DFT results

Q: What does ωB97X-D3(BJ) give for gaseous Ge(SMe)4⁻ (doublet, anion of: tetrakis(methanethiolato)germane)?
A: The distance from the Ge centre to the nearest ligand S atom is 2.277 Å, the longest Ge(center)–S(ligand) distance is 2.406 Å, the min ∠S-Ge-S is 92 deg and the largest sulfur–germanium–sulfur bond angle is 158 deg.

Task: estimate the r2SCAN+rVV10 result for an SnS-type monolayer of GeS (at +4% biaxial strain, relaxed from a polar start) (remark: not checked against measurements).
Answer: minimum Ge–S distance for 3-fold coordinated Ge 2.40 Å and distance from 3-coordinate Ge to its farthest S neighbor 2.45 Å

Task: estimate the ωB97X-D3(BJ) result for gaseous GeS2⁺ (doublet, cation of: germanium disulfide).
Answer: distance from the Ge centre to the nearest ligand S atom 1.960 Å, longest Ge(center)–S(ligand) distance 2.063 Å and θ(S–Ge–S) 180 deg